{"compound": "FeNi₅", "space_group": "#189", "method": "r2SCAN", "remark": "without LO-TO splitting", "highest zone-center phonon frequency [cm⁻¹]": 293}